First-principles data

Crystal & Symmetry & Case & Functional & Result \\
\hline
SnGeGaSb3Te8 & Pm & +2.4% uniaxial strain along [010] & PBE+D3(BJ) & V/N 29.1 A^3/atom \\
In5AlAs6 & P-4m2 & - & HSE & calculated bandgap 0.80 eV \\